the reaction 1/2 [IrCl3]2(g) + 3 HCOOH(g) → Ir(s) + 3 CO2(g) + 3/2 H2(g) + 3 HCl(g)
functional: ωB97M-V with measured sublimation enthalpies
remark: this method missed its lab check
reaction enthalpy at 298 K: -2.72 eV

the reaction MoF5(g) + 5/2 chd(g) → Mo(s) + 5/2 C6H6(g) + 5 HF(g), chd: 1,3-cyclohexadiene
functional: ωB97M(2) with measured sublimation enthalpies
remark: the same calculation in ωB97M-V missed its lab check
reaction enthalpy at 298 K: -1.07 eV

reaction 1/2 [RuCl2(CO)3]2(g) + SiH4(g) → Ru(s) + SiCl2(g) + 3 CO(g) + 2 H2(g)
functional: CCSD(T) with measured sublimation enthalpies
reaction enthalpy at 298 K: 2.07 eV

reaction Rh(cod)Cp(g) + 13/4 chd(g) → Rh(s) + 65/12 C6H6(g) + 21/4 H2(g), chd: 1,3-cyclohexadiene, cod: 1,5-cyclooctadiene
functional: ωB97M-V with measured sublimation enthalpies
remark: this method missed its lab check
reaction enthalpy at 298 K: -1.48 eV

reaction TiCpCl3(g) + 21/2 SiH2Cl2(g) → TiSi2(s) + CpH(g) + 7 SiHCl3(g) + 3/2 SiCl2(g) + 13/2 H2(g)
functional: CCSD(T) with measured sublimation enthalpies and rev-vdW-DF2's formation energy of the solid
reaction enthalpy at 298 K: 2.03 eV

reaction NbBr5(g) + 13/8 Si2H6(g) → NbSi2(s) + 5/4 SiBr4(g) + 39/8 H2(g)
functional: ωB97M(2) with measured sublimation enthalpies and rev-vdW-DF2's formation energy of the solid
remark: the same calculation in ωB97M-V missed its lab check
reaction enthalpy at 298 K: -3.25 eV

reaction Ni(PF3)4(g) + Al(C2H5)3(g) → NiAl(s) + 4 PF3(g) + 3 C2H4(g) + 3/2 H2(g)
functional: CCSD(T) with measured sublimation enthalpies and rev-vdW-DF2's formation energy of the solid
reaction enthalpy at 298 K: 2.83 eV

the reaction Ni(CO)4(g) + 2 SiH2I2(g) → NiSi2(s) + 4 CO(g) + 2 H2(g) + 2 I2(g)
functional: CCSD(T) with measured sublimation enthalpies and rev-vdW-DF2's formation energy of the solid
reaction enthalpy at 298 K: 3.22 eV

the reaction Sc(MeCp)3(g) + 3 AlH3(N(CH3)3)(g) → Al3Sc(s) + 3 cyclo[C(CH2)CHCHCHCH](g) + 3 N(CH3)3(g) + 6 H2(g)
functional: ωB97M-V with measured sublimation enthalpies and rev-vdW-DF2's formation energy of the solid
remark: this method missed its lab check
reaction enthalpy at 298 K: 5.87 eV

reaction MoBr4(g) + 4 SiH3N(CH3)2(g) → MoSi2(s) + 4 HN(CH3)2(g) + 2 SiBr2(g) + 4 H2(g), per MoBr4 consumed
functional: CCSD(T) with measured sublimation enthalpies and rev-vdW-DF2's formation energy of the solid
reaction enthalpy at 298 K: -0.77 eV

reaction Ti(CH3)2Cp2(g) + 17/2 [AlH(CH3)2]2(g) → Al3Ti(s) + 2 AlCp(g) + 12 Al(CH3)3(g) + 17/2 H2(g)
functional: CCSD(T) with measured sublimation enthalpies and rev-vdW-DF2's formation energy of the solid
reaction enthalpy at 298 K: 7.17 eV

the reaction 3 MoO2Cl2(g) + 5 Si2Cl6(g) + 6 H2(g) → Mo3Si(s) + 9 SiCl4(g) + 6 H2O(g)
functional: ωB97M(2) with measured sublimation enthalpies and rev-vdW-DF2's formation energy of the solid
remark: the same calculation in ωB97M-V missed its lab check
reaction enthalpy at 298 K: -7.42 eV